With r²SCAN on rescaled PBEsol geometries, we obtain for a free-standing (111) slab, 0.68 nm thick, of Pt (space group Fm-3m, no. 225) (3 atomic layers, with 7.5 H atoms/nm² adsorbed in an ordered layer on the top face) (remark: not checked against measurements) an adsorption energy per H atom (against ½ H2, negative if bound, without zero-point energy) of -0.55 eV.
With PBEsol on rescaled r²SCAN geometries, we obtain for a free-standing (112) slab, 1.13 nm thick, of NbAs (space group I4_1md, no. 109) (10 atomic layers, unlike faces with the top one Nb-terminated, with 3.2 H atoms/nm² adsorbed in an ordered layer on the top face) (remark: not checked against measurements) an adsorption energy per H atom (against ½ H2, negative if bound, without zero-point energy) of -1.04 eV.
With DFT-r2SCAN, we obtain for a free-standing (001) slab, 0.59 nm thick, of TaAs (space group I4_1md, no. 109) (4 atomic layers, unlike faces with the top one Ta-terminated, with 8.4 H atoms/nm² adsorbed in an ordered layer on the top face) (remark: not checked against measurements; magnetic here, unlike the bulk, perhaps spuriously) an adsorption energy per H atom (against ½ H2, negative if bound, without zero-point energy) of -1.02 eV.